First-principles data

## Zr3TiBi2P2 in P3m1
DFT-r2SCAN results
remark: without LO-TO splitting
maximum zone-center phonon frequency (no LO-TO splitting): 376 1/cm